Computed values

Compound & Symmetry & System & Theory & Result \\
\hline
layered LiNbO₂ & - & - & PBEsol & formation energy from the elements -2.51 eV per atom \\
PdPtNi₂Ge₂ & P4mm & - & r2SCAN & lattice parameter a 3.625 Å; lattice constant c 6.177 Å; crystallographic density Dx 11.54 g cm⁻³; average nearest-neighbor distance 2.391 Å \\
Ir₂Ga₃ & P3̄m1 & - & PET-OMat-S (machine-learned potential) & lowest optical-branch frequency at the BZ center (negative for an imaginary mode) 94.71 cm⁻¹ \\
magnesite (MgCO₃) & R3̄c & uniaxial strain ∥ [11̄00]: -3% & vdW-DF3-opt2 & calculated direct band gap 5.630 eV \\
TaGaF₆ & Fm3̄m & - & HSE06 & lattice parameter a 9.157 Å; crystallographic density Dx 3.155 g cm⁻³; average nearest-neighbor distance 2.001 Å \\
BaMgPd₂Al₂ & P3̄m1 & - & r2SCAN & formation energy from the elements -0.66 eV per atom \\
CuGeNO & Pmc21 & - & PBEsol & calculated band gap Eg 0.81 eV \\
CaO₂ & C2/c & - & PBEsol & calculated direct band gap 3.106 eV \\
Ba2CaAl & P4mm & - & MACE-MPA-0 (machine-learned potential) & elastic stiffness coefficient c44 10.37 GPa; Poisson's ratio from the Hill-averaged bulk and shear moduli 0.240; longitudinal sound velocity vl (polycrystalline) 2.916 km/s; polycrystalline shear wave velocity 1.706 km/s; ΘD (elastic) 160.7 K \\
Ga3AlNAs3 & Pm & - & PBEsol & calculated band gap Eg 0.00 eV \\
YZrPt4Al2 & P-6m2 & - & WC & calculated band gap Eg 0.00 eV \\
LuCu4Ga & Cmmm & - & PBEsol & K0 129 GPa \\